DFT results

With HSE06 on r2SCAN+rVV10 geometries, we obtain for layered hexagonal (held flat) AlN with Ca on 8.33% of the cation sites and Si on 8.33% of the cation sites (clamped to the wurtzite phase's (0001) plane at -2% biaxial strain, one quasi-random Al40Ca4Si4N48 cell) (remark: not checked against measurements) a VBM relative to the wurtzite film's VBM (anion-aligned) of 0.67 eV and a conduction band offset (this phase's CBM minus the wurtzite film's, aligned on the anions) of 0.41 eV.

Calculations on the reaction Si-O + NH3 → Si-NH2 + H-O of one molecule with one Si-O bond in amorphous Si2N2O (at one 1.63 Å bond picked for a low transition state, with the attacked Si bonded to 3 O and 1 N, and the leaving O to 2 Si at an angle of 120° to the bond) with rev-vdW-DF2 on r2SCAN+rVV10 geometries (remark: barely checked against measurements; a learned potential made the glass; probably about 0.2 eV too low, to judge by coupled cluster on molecules; the attacked bond doesn't fully break) yield a relative TS energy ΔE_TS (w.r.t. the gas-phase reactant and guest-free glass) of 0.29 eV and an E_TS − E(lowest state of the molecule beside the bond) of 1.26 eV.

Calculations on the reaction Al* + F* + HCOOH(g) → Al(HCOO)* + HF(g) at a top Al atom (originally bonded to 5 F) on AlF3 (amorphous) (surface area of 1.39 nm² per cell) with RPBE//r2SCAN+rVV10 (remark: not checked against measurements; one site of one small amorphous model) yield a ΔE of ligand uptake of -0.13 eV.

Calculations on gaseous BrF4 (name: bromine tetrafluoride) with ωB97X-D3(BJ) yield a Hirshfeld charge of the bromine atom of 0.71 e, a net charge on each F atom from Hirshfeld population analysis of -0.18 e, a Hirshfeld spin on Br of 0.40 and a Hirshfeld spin population on each F atom of 0.15.

Calculations on an In atom (bonded to 5 O at 2.02 to 2.29 Å) in amorphous indium gallium zinc oxide with an atomic ratio of In:Ga:Zn = 4:1:1 (quenched structure 1, no defects) with r2SCAN with semicore states (remark: such values missed their lab check, which had only other elements; a learned potential made the glass) yield a nuclear quadrupole interaction constant C_Q(¹¹⁵In) of -266 MHz.

With transition-state theory on optB88-vdW//r2SCAN+rVV10 (no better than guessing on published processes), we obtain for the initial uptake of Mo(C6H6)2 after the inhibitor acetic acid (100 Pa; a layer with a one-molecule gap in each cell wherever it stays) on clean Mo(110) vs. a-Si3N4, σ(NH2) = 4.3 nm⁻², σ(NH) = 4.3 nm⁻² (under 10 Pa of precursor) (remark: r2SCAN+rVV10 missed its lab check on sticking probabilities; first steps on ideal surfaces, not a film's selectivity; one patch of a glass that a learned potential made; the slab has a lower form; this approach missed its lab check on selectivity; uptake on Si3N4 is rough) a log10 of the relative uptake rate on Mo(110) versus Si3N4 at 150 °C of 1.8.

Calculations on an H atom (neighbours In at 1.87 Å (which has 4 O), In at 1.88 Å (5 O); nearest O at 2.47 and 2.68 Å; H at 2.08 Å) at an O vacancy holding two H (charge 0; as two H on metals; the missing O was bonded to 3 In and 1 Ga; nearest metals Ga at 1.9 Å, In at 2.3 Å, In at 2.6 Å, In at 2.6 Å and Ga at 3.3 Å) in amorphous In-Ga-Zn oxide (In:Ga:Zn = 2:1:2) with LAK on r2SCAN geometries (remark: such values missed their lab check, which had only other elements; a learned potential made the glass) yield a quadrupolar coupling C_Q(²H) of 0.077 MHz and an asymmetry η_Q of the quadrupole coupling tensor of 0.04.

With r2SCAN+rVV10, we obtain for the reaction MoCl5 → MoCl4* + Cl* at a full inhibitor layer of trimethoxy(propyl)silane (bound by Si(nPr)(OMe)3 → SiC5H13O2* + CH3O*; 1.3 per nm²), less one molecule per cell, on clean (001) surface of C54-type TiSi2 (A = 1.57 nm² per cell) (remark: not checked against measurements; the slab has a lower form) an E(adsorbed products) − E(separated reactants) of -8.13 eV.

With ωB97X-D3(BJ), we obtain for gaseous MoH2Cl4⁻ (doublet, rearranged, anion of: tetrachlorodihydridomolybdenum) a Hirshfeld charge of the molybdenum atom of 0.39 e, a net charge on each H atom from Hirshfeld population analysis of 0.00 e, a least positive chlorine partial atomic charge (Hirshfeld) of -0.41 e, a maximum Hirshfeld partial charge among the Cl atoms of -0.32 e, a Hirshfeld spin on Mo of 0.82 and a Hirshfeld spin population on each H atom of 0.01.

Calculations on a F interstitial in wurtzite gallium nitride [P63mc] (total magnetic moment 1 μB for q = 0 and 0 μB for q = -1) with HSE06 + one-dimensional multiphonon theory (remark: one charge is never the lowest (negative U); such values missed their lab check badly, and real capture can be far faster) yield a direct nonradiative multiphonon electron capture cross section at T = 300 K, initial charge state 0 of 7.8e-19 cm², a direct nonradiative multiphonon electron capture cross section at T = 150 K, initial charge state 0 of 3.1e-19 cm², a direct nonradiative multiphonon electron capture cross section at T = 450 K, initial charge state 0 of 1.5e-18 cm², an electron capture coefficient C_n at 300 K by direct multiphonon capture, initial charge state 0 of 2e-11 cm³/s and an activation energy of the electron capture cross-section near 300 K, charge state 0 of 0.04 eV.

With HSE, we obtain for N on O's site next to a vacancy of La in hexagonal La2O3 [P-3m1] (charge +1, spin 1/2, on the O site with 4 La at a mean 2.39 Å, about C1 symmetry, nucleus: La with 6 O at 2.34 to 2.56 Å and 1 N at 3.26 Å, 3.26 Å from the atom with the most spin) (remark: the isotropic part lacks core polarization) an eigenvalue of the ¹³⁹La hyperfine interaction tensor with the smallest absolute value of -1.52 MHz, a lanthanum-139 principal hyperfine constant A_2 (second largest in magnitude) of -3.99 MHz and a largest-magnitude principal value of the ¹³⁹La hyperfine tensor of -4.36 MHz.

With r2SCAN with HSE06 band edges, we obtain for a Mn atom occupying a Si lattice site in α-silicon nitride (substituting at Wyckoff site 6c with 4 N around it at a mean 1.74 Å, best-case growth environment for doping, Mn at -0.66 eV and Si at -1.6 eV versus their elemental reservoirs) (remark: an unsure finite-size correction; not checked against measurements) an E_form at the VBM (q = -3) of 15.47 eV.

Calculations on the etch step (*O)2SiF(OH) + HF(g) + NH3(g) → (*O)2SiF2 + H2O(g) + NH3(g) (HF replacing OH, with NH3 as the proton's relay) on SiO2(0001) (α-quartz, 9.7 geminal SiOH/nm²) (simulation cell of 1.44 nm²) with HSE06-D3(BJ)//r2SCAN+rVV10 (remark: not checked against measurements; a lower adsorbed state, with the proton already passed, may exist; a proton is already shared or passed in the adsorbed state) yield a total binding energy of the two coadsorbed reactants relative to the free molecules and surface (negative if bound) of -1.22 eV.

Calculations on a 4-layer stack of H-MoTe2 in AbA BcB CaC AbA stacking (site letters run upward, cations lowercase and anions uppercase, external field D/ε0 measured along the upward surface normal, nuclei fixed) with HSE06 on r2SCAN+rVV10 geometries (remark: not checked against measurements) yield a calculated band gap under an applied electric field of -2 V/nm of 1.137 eV, a calculated band gap under an applied electric field of 0 V/nm of 1.336 eV and a calculated band gap under an applied electric field of 2 V/nm of 0.823 eV.

Calculations on the reaction AlCpCl* → AlCl* + (Cp)* on Al/Ni-terminated NiAl(110) with RPBE//rev-vdW-DF2 yield an intrinsic activation energy of the surface step, from the adsorbed reactant of 0.75 eV.

With CCSD(T)//ωB97X-D3(BJ), we obtain for dissociative electron ionisation of an isolated AlHBr2 molecule giving neutral AlHBr, Br⁺ and 2 outgoing electrons (remark: not checked against measurements) a reaction threshold energy from thermochemistry at 0 K of 15.99 eV.